DFT results

Ru₇₂Al₁₈O₁₀ (amorphous), melted and then quenched
functional: PBEsol
remark: its elements have begun to separate, so it may depend on the cell's size; a learned potential made the glass
typical O–O nearest-neighbor distance: 2.50 Å
typical distance from O to its nearest Al neighbor: 1.81 Å
typical distance from O to its nearest Ru neighbor: 2.44 Å
typical Al–Al nearest-neighbor distance: 2.84 Å
typical distance from Al to its nearest Ru neighbor: 2.51 Å
typical Ru–Ru nearest-neighbor distance: 2.49 Å

TiSi2 (Cmcm), randomly placed interstitial O atoms, 3.0 per 100 lattice sites, begun on the site that a later DFT search found
functional: PBEsol
typical O–O nearest-neighbor distance: 3.87 Å
typical nearest-neighbor distance from O to Ti: 2.08 Å
typical nearest-neighbor distance from O to Si: 1.71 Å
typical Ti–Ti nearest-neighbor distance: 3.26 Å
typical nearest-neighbor distance from Ti to Si: 2.56 Å
typical Si–Si nearest-neighbor distance: 2.41 Å